Calculated properties

gas-phase reaction B(OEt)3 + H2O → B(OH)(OEt)2 + EtOH | transition-state theory on CCSD(T)//PBE0-D3(BJ) (remark: not checked against measurements; the barrier from the reactants' complex may be much higher) | log10 of the reaction frequency per molecule (s⁻¹) in 100 Pa of co-reactant at 200 °C: -8.6 | log10 of the reaction frequency per molecule (s⁻¹) in 100 Pa of co-reactant at 300 °C: -6.7 | log10 of the reaction frequency per molecule (s⁻¹) in 100 Pa of co-reactant at 400 °C: -5.4
the gas-phase reaction Ge(OiPr)4 + H2S → Ge(OiPr)3(SH) + iPrOH | transition-state theory on ωB97M-V//PBE0-D3(BJ) (remark: not checked against measurements; the barrier from the reactants' complex may be much higher) | log10 of the reaction frequency per molecule (s⁻¹) in 100 Pa of co-reactant at 200 °C: -6.3 | log10 of the reaction frequency per molecule (s⁻¹) in 100 Pa of co-reactant at 300 °C: -4.8 | log10 of the reaction frequency per molecule (s⁻¹) in 100 Pa of co-reactant at 400 °C: -3.8
gas-phase reaction MoBr4 + SiH4 → MoHBr3 + SiH3Br | transition-state theory on ωB97M-V//PBE0-D3(BJ) (remark: not checked against measurements; oxidative addition wasn't searched) | log10 of the reaction frequency per molecule (s⁻¹) in 100 Pa of co-reactant at 200 °C: -7.3 | log10 of the reaction frequency per molecule (s⁻¹) in 100 Pa of co-reactant at 300 °C: -5.4 | log10 of the reaction frequency per molecule (s⁻¹) in 100 Pa of co-reactant at 400 °C: -4.0
gas-phase reaction Zn(OMe)2 + NH3 → Zn(NH2)(OMe) + MeOH | transition-state theory on CCSD(T)//PBE0-D3(BJ) (remark: not checked against measurements; the saddle lies below the separated products; the reactants first form a complex; the barrier from the reactants' complex may be much higher) | log10 of the reaction frequency per molecule (s⁻¹) in 100 Pa of co-reactant at 200 °C: 4.0 | log10 of the reaction frequency per molecule (s⁻¹) in 100 Pa of co-reactant at 300 °C: 3.8 | log10 of the reaction frequency per molecule (s⁻¹) in 100 Pa of co-reactant at 400 °C: 3.6
the gas-phase reaction ZrH4 + H2S → ZrH3(SH) + H2 | transition-state theory on ωB97M(2)//PBE0-D3(BJ) (remark: not checked against measurements; the reactants first form a complex; the barrier from the reactants' complex may be much higher) | log10 of the reaction frequency per molecule (s⁻¹) in 100 Pa of co-reactant at 300 °C: 6.6 | log10 of the reaction frequency per molecule (s⁻¹) in 100 Pa of co-reactant at 400 °C: 6.3
gas-phase reaction Pt(acac)2 + H2 → PtH(acac) + Hacac, acac: acetylacetonato | transition-state theory on ωB97M-V//PBE0-D3(BJ) (remark: not checked against measurements; the saddle lies below the separated products; oxidative addition wasn't searched) | log10 of the reaction frequency per molecule (s⁻¹) in 100 Pa of co-reactant at 200 °C: -9.2 | log10 of the reaction frequency per molecule (s⁻¹) in 100 Pa of co-reactant at 300 °C: -6.5 | log10 of the reaction frequency per molecule (s⁻¹) in 100 Pa of co-reactant at 400 °C: -4.7
gas-phase reaction SiH3(NsBu2) + H2O → SiH2(NsBu2)(OH) + H2 | transition-state theory on PBE0-D3(BJ) (remark: not checked against measurements; the barrier from the reactants' complex may be much higher) | log10 of the reaction frequency per molecule (s⁻¹) in 100 Pa of co-reactant at 200 °C: -12.1 | log10 of the reaction frequency per molecule (s⁻¹) in 100 Pa of co-reactant at 300 °C: -9.7 | log10 of the reaction frequency per molecule (s⁻¹) in 100 Pa of co-reactant at 400 °C: -8.0
gas-phase reaction AlBr3 + HF → AlFBr2 + HBr | transition-state theory on ωB97M(2)//PBE0-D3(BJ) (remark: not checked against measurements; the saddle lies below the separated products; the reactants first form a complex; the barrier from the reactants' complex may be much higher) | log10 of the reaction frequency per molecule (s⁻¹) in 100 Pa of co-reactant at 200 °C: 6.2 | log10 of the reaction frequency per molecule (s⁻¹) in 100 Pa of co-reactant at 300 °C: 5.6 | log10 of the reaction frequency per molecule (s⁻¹) in 100 Pa of co-reactant at 400 °C: 5.3